Simulation summary

Ti2BiNaO6 in Imm2
functional: DFT (PBEsol)
remark: without LO-TO splitting
maximum zone-center phonon frequency (no LO-TO splitting): 796 cm^-1

Zn2CdBeS4 in I-42m
functional: DFT (r2SCAN)
remark: without LO-TO splitting
maximum zone-center phonon frequency (no LO-TO splitting): 521 cm^-1

In2Tl3Cl2Br3 in Cm
functional: DFT (PBEsol)
remark: without LO-TO splitting
maximum zone-center phonon frequency (no LO-TO splitting): 127 cm^-1

ordered Cs0.25Rb0.25K0.5I in P2/m, at 4 GPa
functional: DFT (PBEsol)
remark: without LO-TO splitting
maximum zone-center phonon frequency (no LO-TO splitting): 165 cm^-1

Pt3Pd in I4/mmm, +1.5% biaxial strain in the (001) plane
functional: EAM (force field)
remark: without LO-TO splitting
maximum zone-center phonon frequency (no LO-TO splitting): 181 cm^-1

PtCoY2B in P4/mmm, (110) plane strained biaxially by +3%, remaining dimensions unchanged
functional: DFT (PBEsol)
remark: without LO-TO splitting
maximum zone-center phonon frequency (no LO-TO splitting): 666 cm^-1

ZnCuIrLa in R3m
functional: hybrid DFT (HSE06)
remark: without LO-TO splitting
maximum zone-center phonon frequency (no LO-TO splitting): 221 cm^-1

CuPd2Zr in I4/mmm
functional: hybrid DFT (HSE06)
remark: without LO-TO splitting
maximum zone-center phonon frequency (no LO-TO splitting): 197 cm^-1

AuMgCsSe2 in P2/c
functional: DFT (r2SCAN)
remark: without LO-TO splitting
maximum zone-center phonon frequency (no LO-TO splitting): 332 cm^-1

Ba2GeO4 in Fddd
functional: SevenNet-l3i5 (machine-learned potential)
remark: without LO-TO splitting
maximum zone-center phonon frequency (no LO-TO splitting): 673 cm^-1

Ca3NF3 in P2_1/m
functional: DFT (PBEsol)
remark: without LO-TO splitting
maximum zone-center phonon frequency (no LO-TO splitting): 499 cm^-1

hcp Ag, +1.5% shear, axes [11-20] and [0001]
functional: DFT (r2SCAN)
remark: without LO-TO splitting
maximum zone-center phonon frequency (no LO-TO splitting): 161 cm^-1